## hexagonal Na3P (P63/mmc)
GGA-PBEsol results
remark: without LO-TO splitting
highest Γ-point phonon frequency: 234 cm-1